{"compound": "2H-LiTaS2", "space_group": "P63/mmc", "method": "r2SCAN", "modulus of rigidity (G) [GPa]": 65, "Young's modulus [GPa]": 158}
{"compound": "CuCoS4", "space_group": "P21/c", "method": "r2SCAN", "remark": "the magnetic order is undecided", "magnetic moment per atom [μB/atom]": 0.07}
{"compound": "Sc2Ni3Ga5", "space_group": "Cmc2_1, orthorhombic", "method": "r2SCAN", "volume [Å³ per atom]": 14.9}
{"compound": "Zr8Ge7OsO32", "space_group": "C2, monoclinic", "method": "r2SCAN", "magnetic moment per atom [μB/atom]": 0.00}
{"compound": "Co3Ni4", "space_group": "I4/mmm, tetragonal", "method": "r2SCAN", "lowest energy change on exchanging the positions of two dissimilar atoms [eV]": 0.05}
{"compound": "ZrTiO4", "space_group": "P2_12_12, orthorhombic", "system": "Ga interstitial", "method": "r²SCAN, against HSE06's band edges", "deepest defect level measured from the nearest band edge [eV]": 0.68}
{"compound": "Sc4CoRu3", "space_group": "I4/mmm, tetragonal", "method": "r2SCAN", "volume [Å³ per atom]": 16.2}
{"compound": "double perovskite Sr2InReO6", "method": "r2SCAN", "formation enthalpy [eV atom⁻¹]": -2.39}